First-principles data

With r2SCAN, we obtain for Sr3Ag2In4 intermetallic (C2/m, monoclinic) a highest phonon energy of 20 meV.
Calculations on LaMg8Zn4 intermetallic (I4/mmm, tetragonal) with r2SCAN yield a highest phonon energy of 37 meV.
Calculations on the strontium palladium silicide SrPd2Si2 (I4/mmm, tetragonal) with r2SCAN yield a highest phonon energy of 38 meV.
Calculations on rock-salt zirconium(III) nitride with r2SCAN yield a highest phonon energy of 63 meV.
With r2SCAN, we obtain for LaRhSi2 (Cmcm) a highest phonon energy of 44 meV.
Calculations on the strontium silicide SrSi6 (Cmcm, orthorhombic) with r2SCAN yield a highest phonon energy of 54 meV.
Calculations on delta-yttrium(II) hydride with r2SCAN yield a highest phonon energy of 140 meV.
With r2SCAN, we obtain for Y2ScRuGa3Ge2 (Amm2) a highest phonon energy of 30 meV.
With PBEsol + SOC, we obtain for the lanthanum iridium boride LaIr3B2 (P6/mmm, hexagonal) a highest phonon energy of 86 meV.
With PBEsol + SOC, we obtain for the bismuth indium selenide Bi2InSe4 (R-3m, rhombohedral) a highest phonon energy of 20 meV.
With PBEsol on HSE06 bands, we obtain for conduction-band electrons in B1 yttrium(III) nitride (remark: The power factor isn't converged with the carriers' mesh of wavevectors) a highest phonon energy of 71 meV.
With r2SCAN, we obtain for SrLaPd4In2 intermetallic (P-6m2, hexagonal) a highest phonon energy of 22 meV.